Within LDA, zb-AlN:Sc with Sc on 66.7% of cation sites (cell and ions relaxed to zero stress, single Sc32Al16N48 SQS cell) (remark: not checked against measurements) is found to have an energy relative to the rock salt phase of 421.0 meV per formula unit.